Simulation summary

ZnGa2SiP4 (I-42m) / r2SCAN meta-GGA / net magnetization: 0.0 μ_B/atom
Zn5Se4S (I-4, No. 82) / r2SCAN meta-GGA / net magnetization: 0.0 μ_B/atom
Ag3BiTe4 (C2/m) / r2SCAN+rVV10 / net magnetization: 0.0 μ_B/atom
Ti3MoAl2 (P-3m1, No. 164) / r2SCAN meta-GGA / net magnetization: 0.0 μ_B/atom
Cu3Si (P63/mmc, No. 194) / r2SCAN meta-GGA / net magnetization: 0.0 μ_B/atom
MgHfN2 (I41/amd) / r2SCAN meta-GGA / net magnetization: 0.0 μ_B/atom
orthorhombic SnS (Pnma, No. 62) / r2SCAN+rVV10 / net magnetization: 0.0 μ_B/atom
CaFe2O4-type BaLa2O4 / HSE06 hybrid DFT / net magnetization: 0.0 μ_B/atom
Ca5(BO3)3F (Cm) / r2SCAN meta-GGA / net magnetization: 0.0 μ_B/atom
HfNb5C6 (C2/m, No. 12) / r2SCAN meta-GGA / net magnetization: 0.0 μ_B/atom
antiperovskite Ba3SnO (Pm-3m, No. 221) / r2SCAN+rVV10 / net magnetization: 0.0 μ_B/atom
MnFeB (C2/m, No. 12) / r2SCAN meta-GGA / net magnetization: 0.0 μ_B/atom
FeAsS (P21/c) / r2SCAN meta-GGA / net magnetization: 0.0 μ_B/atom
Fe2Al9 (P21/c) / r2SCAN meta-GGA (remark: the magnetic order is undecided) / net magnetization: 0.1 μ_B/atom
CaMg2Cu2 (C2/m) / r2SCAN meta-GGA / net magnetization: 0.0 μ_B/atom
Li5Mn3Ti2O10 (P-1, No. 2) / r2SCAN+U / net magnetization: 0.0 μ_B/atom